Within PBE, orthorhombic SnRu₅W₂B₂ (#65) is found to have a density of 12.46 g/cm³, a cohesive energy of 6.71 eV/atom and a states at Fermi level of 0.30 per eV per atom.

Within PBE, LiCoPO4 (Cmcm) is found to have a density of 3.77 g/cm³, an energy above competing phases of 42 meV/atom and a cohesive energy of 5.07 eV/atom.

AlSb (F-43m) was studied in r2SCAN, where its calculated band gap equals 1.50 eV. Measurements on AlSb (F-43m) find a band gap of 1.58 eV (zincblende, 300 K).

Fe2P-type zirconium(IV) oxide was studied in PBE, where its density equals 6.71 g/cm³, its energy above competing phases equals 147 meV/atom and its cohesive energy equals 7.42 eV/atom. In experiments on ZrO2 (baddeleyite, P21/c), the density is 5.89 g/cm³. In experiments on ZrO2 (phase not stated), the cohesive energy is 7.7 eV per atom (heat of atomization, solid oxide).

Within r2SCAN, orthorhombic HBO₂ (metaboric acid) (#33) is found to have an energy of formation of -1.93 eV/atom. When HBO2 (phase not stated) is measured, the formation enthalpy is -794.25 kJ/mol (298.15 K).

rhombohedral HfLi₄As₂ (#166) was studied in the learned potential PET-MAD, at its own relaxed structure and not DFT's, where its volume in a learned potential, at its own relaxed structure equals 15.32 Å³ per atom, its formation energy in a learned potential, at its own relaxed structures equals -0.669 eV per atom and its energy above rivals in a learned potential, at its own relaxed structures equals 201 meV per atom.

Within HSE06, rhombohedral InCuCs₂Cl₆ (#166) is found to have a calculated band gap of 1.85 eV.

orthorhombic CoMgSi (#74) was studied in r2SCAN, where its energy of formation equals -0.25 eV/atom.

cubic CeB₃C₃ (#223) was studied in r2SCAN, where its calculated least direct gap equals 0.47 eV.

hexagonal Be₄OF₆ (#183) was studied in r²SCAN+rVV10, where its energy of formation equals -3.40 eV/atom.

tetragonal Sn₃Pb₆S₁₀ (#119) was studied in r2SCAN, where its density equals 6.23 g/cm³, its cohesive energy equals 3.50 eV/atom and its states at Fermi level equals 0.11 per eV per atom.

Within r²SCAN+rVV10, monoclinic Fe₂Mn₅S₈ (#6) (remark: the magnetic order is undecided) is found to have a net moment of 1.00 μB/atom.